DFT results

crystal	space group	system	method	calculated direct band gap [eV]
ordered AlAs₀.₅Sb₀.₅	P3m1	(11-20) face, slab thickness = 4.2 Å	PBE0@PBE	3.093